Computed values

PbMg3V16O36 (I4) | r²SCAN+U | magnetic moment per atom: 0.0 μ_B/atom
anti-Th3P4-type La4Sb3 | r2SCAN meta-GGA | magnetic moment per atom: 0.0 μ_B/atom